Simulation summary

Mg2Pd3Sb (space group P-3m1), (0001) biaxial strain, ε = +2.4% / HSEsol (remark: doubtful) / energy relative to the unstrained cell 12.34 meV/atom